Calculated properties

* MgZn2Te3 (space group C2221, no. 20), (110) face, 11.8 Å slab: HISS computed band gap Eg 3.1 eV
* Cs2Ga2As2O (space group C2/m, no. 12): PBEsol Hill shear modulus 20.23 GPa, Hill Young's modulus EH 49.64 GPa, VRH Poisson's ratio 0.227, aggregate compressional wave velocity VP 3.304 km s⁻¹, vt (polycrystal) 1.965 km s⁻¹
* CaVAs2O8 (space group C2/m, no. 12), (100) face, 12.0 Å slab: HSE06 vacuum work function 6.8 eV
* Na2PtS2 (space group Immm, no. 71), (010) face, 9.9 Å slab: HISS+SOC (remark: doubtful: it includes the strain energy of another functional's geometry) specific surface energy 0.6 J/m²
* La2Cu2Ga (space group C2/m), neutral Ga-on-Cu antisite, 35-atom cell, from the pure elements: HSE06 (remark: doubtful: it includes the strain energy of another functional's geometry) formation energy -0.7 eV
* Mg2LaPd (space group Cmcm): LDA (remark: doubtful: it includes the strain energy of another functional's geometry) formation enthalpy -0.5 eV per atom
* TiCo2Al2 (space group I4mm, no. 107): HSE06 (remark: doubtful: it includes the strain energy of another functional's geometry) formation enthalpy -0.3 eV per atom
* Hf2Nb2CN3 (space group P4/mmm, no. 123): GAM density of electronic states g(E) within roughly 0.4 eV on either side of the Fermi level 0.425 states/eV per atom
* Cd3HgSe4 (space group Pmn21, no. 31), (110) face, 11.3 Å slab: r2SCAN valence band maximum below the vacuum level 5.9 eV
* MgCdHg3S5 (space group R3m, no. 160), (11-20) face, 8.3 Å slab: PBEsol+D3 E_vac − E_CBM 4.2 eV
* Rb2HfCl6, film with its surfaces parallel to the (10-11) planes, ~12 Å slab cut parallel to the {111} planes of the cubic parent structure: HSE12 computed band gap Eg 6.0 eV
* Mg4Pd3 (space group R-3, no. 148), Cu(Pd), substituted fraction x = 1/12: HSE06 energy of substitution 1.5 eV
* Cd4HgS4Te (space group Cm, no. 8), (010) face, 8.4 Å slab: HSE06 specific surface energy 0.3 J/m²
* Ga2AlAs3 (space group R3, no. 146), Si(Al) (site 1 of 2), substituted fraction x = 1/8: MACE-MPA-0 (machine-learned potential) energy of substitution 0.9 eV
* MgHgSe2 (space group Cm, no. 8), (010) face, 4.3 Å slab: PBEsol E_vac − E_CBM 3.9 eV
* Ni2InTe (space group Pbcm), neutral Te vacancy, 32-atom cell, from the pure elements: HSE06 (remark: doubtful: it includes the strain energy of another functional's geometry) formation energy 2.6 eV
* CdSnO3 (space group R3c, no. 161): r2SCAN average volume per atom 12 Å3/atom
* c-Zr3N4, Mn(Zr), substituted fraction x = 1/12: PET-OMat-S (machine-learned potential) energy of substitution 4.6 eV
* wurtzite-kesterite Cu2ZnSiS4, Pb(Cu) (site 2 of 2), substituted fraction x = 1/8: PBEsol energy of substitution 2.4 eV
* Mg3Y3Pt2Al (space group P31m, no. 157), La(Y), substituted fraction x = 1/9: TPSS density of electronic states g(E) within roughly 0.4 eV on either side of the Fermi level 0.680 states/eV per atom
* Ho2Fe6BC3 (space group P-6m2, no. 187): PBEsol+DMFT highest long-lived on-site d-electron moment in the paramagnetic (PM) phase 0.383 μB, largest instantaneous d-electron local moment 1.727 μB, quasiparticle mass enhancement factor m*/mb 1.523
* Rh4ZnGe2 (space group P4/mmm, no. 123): r2SCAN lattice constant a 4.143 angstrom, unit-cell parameter c 5.833 angstrom
* Pt2NiSi4 (space group R-3m, no. 166), (11-20) face, 9.4 Å slab: SevenNet-0 (machine-learned potential) specific surface energy 0.9 J/m²
* Mg5Ni (space group P4/mmm): LDA (remark: doubtful: it includes the strain energy of another functional's geometry) formation enthalpy 0.0 eV per atom